{"formula": "Co₄Pt₅Ni", "sg": "P4/mmm", "case": "(110) surface plane, t_film = 3.8 Å", "xc": "PBEsol+DMFT", "largest screened d-shell local moment in the paramagnetic phase [μ_B]": 1.896, "largest instantaneous d-shell moment m_inst [μ_B]": 2.024}
{"formula": "InGa3P2As2", "sg": "P-4m2", "case": "neutral H interstitial, 32-atom cell, from the pure elements", "xc": "r²SCAN+SOC", "defect formation energy [eV]": 1.8}
{"formula": "Sr₂SnS₃", "sg": "C2/c", "xc": "DFT (PBEsol)", "softest optical mode frequency at q = 0 (negative if unstable) [cm^-1]": 18.53}
{"formula": "ZrNb5N6", "sg": "R32", "case": "neutral O interstitial, 48-atom cell, from the pure elements", "xc": "hybrid DFT (HSE06)", "remark": "doubtful: it includes the strain energy of another functional's geometry", "defect formation energy [eV]": 0.8}
{"formula": "Ti4VGa5", "sg": "P4/mmm", "case": "(110) surface, 3.9 Å film", "xc": "DFT (r2SCAN)", "average DOS within approximately ±0.2 eV of the Fermi level [states/eV per atom]": 0.429, "spin polarization near EF [%]": 39.16, "largest atomic spin magnetic moment [μ_B]": 2.301}
{"formula": "α-NbPd₃", "case": "Si-on-Pd substitution (site 1 of 2), x_Si = 16.7%", "xc": "OFR2", "average DOS within approximately ±0.4 eV of the Fermi level [states/eV per atom]": 0.638}
{"formula": "Pd5AuAl6", "sg": "P2/m", "xc": "DFT (r2SCAN)", "formation energy per atom [eV per atom]": -0.8}
{"formula": "Hf2Zr2S5Se3", "sg": "P3m1", "case": "neutral Li interstitial, 36-atom cell", "xc": "DFT (PBEsol)", "calculated occupied-unoccupied gap [eV]": 0.000}
{"formula": "Ca₂SnO₄", "sg": "Pbam", "case": "Nb-on-Sn substitution, sublattice concentration 1/4", "xc": "DFT (r2SCAN)", "remark": "doubtful: differences from other cells or methods may come from unequal k-meshes, smearings or other settings", "largest atomic spin magnetic moment [μ_B]": 0.491}
{"formula": "TiS", "sg": "P63/mmc", "case": "Fe substituting for Ti, 1 in 18", "xc": "DFT (PBEsol)", "average DOS within approximately ±0.4 eV of the Fermi level [states/eV per atom]": 0.600, "spin polarization near EF [%]": -1.54, "total spin moment per cell [μ_B]": 2.375, "largest atomic spin magnetic moment [μ_B]": 2.393}
{"formula": "Co₂Ni₂GeSi₃", "sg": "Fmm2", "xc": "DFT (r2SCAN)", "average DOS within approximately ±0.2 eV of the Fermi level [states/eV per atom]": 0.251, "spin polarization near EF [%]": -31.61, "largest atomic spin magnetic moment [μ_B]": 0.564}
{"formula": "MnBi2GeS6", "sg": "R3", "case": "Sb substituting for Bi (site 1 of 2), 1 in 6", "xc": "AM05", "remark": "not the ground state", "total spin moment per cell [μ_B]": 15, "largest atomic spin magnetic moment [μ_B]": 4.187}
{"formula": "Mg₄Rh₂AuCu", "sg": "R3̄m", "xc": "hybrid DFT (HSE06)", "average DOS within approximately ±0.4 eV of the Fermi level [states/eV per atom]": 0.315}
{"formula": "Pd₁₅CuIn₄", "sg": "P4/mmm", "case": "neutral vacant Pd site (site 3 of 6), 40-atom cell, μi = μi(pure element)", "xc": "PET-MAD-S 1.6 (machine-learned potential)", "defect formation energy [eV]": 1.2}
{"formula": "CsSr₂BiO₅", "sg": "Immm", "xc": "GW (G₀W₀@r²SCAN)", "calculated band-gap energy [eV]": 3.0}
{"formula": "CaMg₈", "sg": "I4/mmm", "case": "Zn-on-Mg substitution (next to 1 Ca and 11 Mg), sublattice concentration 1/24", "xc": "optB86b-vdW", "average DOS within approximately ±0.4 eV of the Fermi level [states/eV per atom]": 0.481}